| Crystal | System | Theory | Remark | Result |
|---|---|---|---|---|
| Cl₂ on hydroxylated w-ZnO(0001) with 5.6 bridge-bonded OH per nm² | coverage 0.92 per nm², intact | RPBE-D3//r2SCAN+rVV10 | not checked against measurements; partly dissociated, with a bond stretched by over 18%; the slab has an unscreened polarization field; at best metastable, as a reacted form is lower in r2SCAN+rVV10; a bond of the surface opens | binding energy to the surface (negative if bound) -0.96 eV |
| Al(CH3)3 adsorbed on Al-terminated Ni2Al3(10-11) | - | r2SCAN+rVV10//rev-vdW-DF2 | the same calculation in rev-vdW-DF2 missed its lab check; some starts fell apart, so it may be short-lived | ΔE_ads (negative for stable adsorption) -1.32 eV; formation energy, ΔE_form, using solid Al, CH₄ gas and H₂ gas as references 0.86 eV |
| SiH2Cl2 adsorbed on Si-terminated PtSi(011) (axes b < a < c) precovered with 17.7 Pt per nm² | 1.58 nm² cell | r2SCAN+rVV10//rev-vdW-DF2 | the same calculation in rev-vdW-DF2 missed its lab check on clean surfaces; an adsorbed state may be short-lived; it may split as it lands | ΔE_ads (negative for stable adsorption) -0.83 eV |
| RuH₂(PF₃)₄ adsorbed on Ru(0001) with an H precoverage of 10.1 nm⁻² | 1.59 nm² cell | rev-vdW-DF2 | this method missed its lab check on clean surfaces; an adsorbed state may be short-lived; it may split as it lands; the search may have missed a lower arrangement of the layer | ΔE_ads (negative for stable adsorption) -0.55 eV |
| NO adsorbed on the bare (100) facet of Cu | coverage 0.99 per nm², intact | rev-vdW-DF2 | the same calculation in r2SCAN+rVV10 missed its lab check | binding energy to the surface (negative if bound) -1.41 eV |
| SiH₃Cl on Ru/Si-terminated CsCl-type RuSi(110) precovered with 7.2 Cl atoms per square nanometre | 0.97 nm² cell | RPBE//rev-vdW-DF2 | the same calculation in rev-vdW-DF2 missed its lab check on clean surfaces; the layer rearranges into a higher form than its reference, and a lower one may exist | ΔE_ads (negative for stable adsorption) 0.39 eV |
| Rh(MeCp)(chd) adsorbed on Rh(111) precovered with 1.3 (MeCp) per nm² | 1.57 nm² cell, chd: 1,3-cyclohexadiene | RPBE//rev-vdW-DF2 | the same calculation in rev-vdW-DF2 missed its lab check on clean surfaces | ΔE_ads (negative for stable adsorption) 0.84 eV; adsorption energy difference from the bare surface (positive if weaker) 0.32 eV |
| AlH3(N(CH3)3) adsorbed on Al/Cu-terminated θ-CuAl2(101) | - | r2SCAN+rVV10//rev-vdW-DF2 | the same calculation in rev-vdW-DF2 missed its lab check; a bond is so stretched that an adsorbate may be little more than its pieces | ΔE_ads (negative for stable adsorption) -1.40 eV; formation energy relative to Al(s), CH₄(g), NH₃(g) and H₂(g) 1.52 eV |
| adsorbed C₂H₆ on rutile TiO₂(110) after chlorination to 2.6 terminal plus 2.6 bridging Cl per nm² | coverage 0.87 per nm², intact | ωB97M-V//r2SCAN+rVV10 | not checked against measurements; depends on the slab's thickness | binding energy to the surface (negative if bound) -0.55 eV |
| Ir(acac)3 adsorbed on Ir(211) precovered with 5.5 CO per nm² | 1.82 nm² cell, acac: acetylacetonate | rev-vdW-DF2 | this method missed its lab check on clean surfaces | ΔE_ads (negative for stable adsorption) -2.07 eV; adsorption energy difference from the bare surface (positive if weaker) 1.15 eV |
| atomic Cl adsorbed on Si-terminated Mo3Si(110) precovered with 11.8 O per nm² | 1.35 nm² cell | RPBE//rev-vdW-DF2 | the same calculation in rev-vdW-DF2 missed its lab check on clean surfaces; the surface itself rearranges; the layer has a lower arrangement that the search missed | ΔE_ads (negative for stable adsorption) -3.04 eV |
| HfCp(NMe2)3 on bare Mo(110) | coverage 0.89 per nm², intact | r2SCAN+rVV10 | this method missed its lab check; partly dissociated, with a bond stretched by over 18% | binding energy to the surface (negative if bound) -4.03 eV |
| CO adsorbed on the amorphous Ta₂O₅ surface carrying 4.7 OH per square nanometre | coverage 0.79 per nm², intact | r2SCAN+rVV10 | not checked against measurements; one small patch, and a learned potential made the glass; the surface is metastable, as it has a lower form | binding energy to the surface (negative if bound) -0.40 eV |
| CH₃NH₂/NiAl(100) (Al-terminated) | - | RPBE//rev-vdW-DF2 | the same calculation in rev-vdW-DF2 missed its lab check | ΔE_ads (negative for stable adsorption) -0.94 eV; ΔE_form with CH₄, NH₃ and H₂ gases as the energy reference 0.23 eV |
| SiH₃(NiPr₂) on GaN(0001), top Ga atoms three-quarters NH₂-terminated and one-quarter NH₃-terminated | coverage 0.95 per nm², intact | r2SCAN+rVV10 | not checked against measurements; the slab has an unscreened polarization field | binding energy to the surface (negative if bound) -0.56 eV |
| TaBr₅ adsorbed on the Si-terminated TaSi₂(101̄2) surface pre-covered by 13.8 H nm⁻² | 1.53 nm² cell | rev-vdW-DF2 | this method missed its lab check on clean surfaces; it may split as it lands | ΔE_ads (negative for stable adsorption) -1.08 eV |
| ZrCp(NMe2)3 adsorbed on bare bixbyite In2O3(111) | coverage 0.56 per nm², intact | HSE06-D3//r2SCAN+rVV10 | not checked against measurements | binding energy to the surface (negative if bound) -2.93 eV |
| ZrCl₄ on the SrO-terminated, hydroxylated tetragonal SrTiO₃(001) surface (3.3 nm⁻² OH bridging two Sr atoms, 3.3 nm⁻² lattice OH) | coverage 0.83 per nm², intact | ωB97M-V//r2SCAN+rVV10 | not checked against measurements; the real surface's reconstruction is left out; the surface is metastable, as it has a lower form; a bond of the surface opens | binding energy to the surface (negative if bound) -4.31 eV |
| SiH₂Cl₂* on Ni/Si-terminated NiSi(111) with 1.9 EtCp/nm² | 1.54 nm² cell | RPBE//rev-vdW-DF2 | the same calculation in rev-vdW-DF2 missed its lab check on clean surfaces; an adsorbed state may be short-lived | ΔE_ads (negative for stable adsorption) 0.31 eV |
| Zr(NMe2)4 adsorbed on fluorinated bixbyite Y2O3(111), with 3.1 bridging F per nm² | coverage 0.52 per nm², intact | r2SCAN+rVV10 | not checked against measurements | binding energy to the surface (negative if bound) -2.73 eV |
| Si₃H₈ at Si-terminated WSi₂(112) (tetragonal polymorph) precovered by 9.6 CO per nm² | 1.24 nm² cell | optB88-vdW//rev-vdW-DF2 | the same calculation in rev-vdW-DF2 missed its lab check on clean surfaces; the surface itself rearranges; the layer rearranges into a lower form than its reference; the layer has a lower arrangement that the search missed; the search may have missed a lower arrangement of the layer; may include a further rebuilding of the surface; the layer is metastable | ΔE_ads (negative for stable adsorption) -0.56 eV; adsorption energy difference from the bare surface (positive if weaker) 0.07 eV |
| ScBr₃ adsorbed on the mixed aluminum/scandium-terminated (111) face of Al₃Sc already covered with 10.3 hydrogen atoms per square nanometer | 1.16 nm² cell | rev-vdW-DF2 | this method missed its lab check on clean surfaces | ΔE_ads (negative for stable adsorption) -2.58 eV; adsorption energy difference from the bare surface (positive if weaker) 0.63 eV |
| AlHMe2 adsorbed on bare monoclinic ZrO2(-111) | coverage 0.75 per nm², intact | ωB97M-V//r2SCAN+rVV10 | not checked against measurements; counts from the monomer, though the vapour can be largely dimers | binding energy to the surface (negative if bound) -2.71 eV |
| HNMe2 adsorbed on α-quartz SiO2(0001) with 9.7 F per nm² | coverage 0.70 per nm², intact | HSE06-D3//r2SCAN+rVV10 | not checked against measurements | binding energy to the surface (negative if bound) -0.82 eV |
| Si2H6 adsorbed on Co/Si-terminated CoSi(100) precovered with 3.4 CH2CHCH2 per nm² | 1.17 nm² cell | RPBE//rev-vdW-DF2 | the same calculation in rev-vdW-DF2 missed its lab check on clean surfaces; the layer rearranges into a higher form than its reference, and a lower one may exist; an adsorbed state may be short-lived; it may split as it lands | ΔE_ads (negative for stable adsorption) 0.07 eV; adsorption energy difference from the bare surface (positive if weaker) 1.40 eV |
| Hf(NMe2)4 adsorbed on Ge(110), with one H on each top Ge atom | coverage 0.74 per nm², intact | RPBE-D3//r2SCAN+rVV10 | not checked against measurements | binding energy to the surface (negative if bound) -0.58 eV |
| c-C5H6/RuAl(110) (Al/Ru-terminated) | - | r2SCAN+rVV10//rev-vdW-DF2 | the same calculation in rev-vdW-DF2 missed its lab check; the slab's lower magnetic state isn't used | ΔE_ads (negative for stable adsorption) -2.26 eV; formation energy relative to CH₄(g) and H₂(g) 4.50 eV |
| tBuNH2 adsorbed on Si(111), with one H on each top Si atom | coverage 0.87 per nm², intact | RPBE-D3//r2SCAN+rVV10 | not checked against measurements | binding energy to the surface (negative if bound) -0.24 eV |
| H₂ adsorbate on a clean GaAs(110) substrate | coverage 0.74 per nm², intact | r2SCAN+rVV10 | this method missed its lab check | binding energy to the surface (negative if bound) -0.08 eV |
| RhCl3 adsorbed on Si-terminated MnP-type RhSi(011) (axes b < a < c) precovered with 7.6 Cl per nm² | 1.58 nm² cell | RPBE//rev-vdW-DF2 | the same calculation in rev-vdW-DF2 missed its lab check on clean surfaces; the layer rearranges into a higher form than its reference, and a lower one may exist; an adsorbed state may be short-lived | ΔE_ads (negative for stable adsorption) 0.23 eV |
| PtI₂* on Pt(111) | - | optB88-vdW//rev-vdW-DF2 | the same calculation in rev-vdW-DF2 missed its lab check | ΔE_ads (negative for stable adsorption) -4.33 eV; formation energy, ΔE_form, using solid Pt, HI gas and H₂ gas as references -2.72 eV |
| SiCl₄ adsorbed on the F-precovered Si-terminated C54-TiSi₂(111) surface (13.2 F/nm²) | 1.36 nm² cell | optB88-vdW//rev-vdW-DF2 | the same calculation in rev-vdW-DF2 missed its lab check on clean surfaces; the surface itself rearranges; the layer rearranges into a lower form than its reference; the layer has a lower arrangement that the search missed; the search may have missed a lower arrangement of the layer; may include a further rebuilding of the surface; the layer is metastable | ΔE_ads (negative for stable adsorption) -0.50 eV; adsorption energy difference from the bare surface (positive if weaker) -0.01 eV |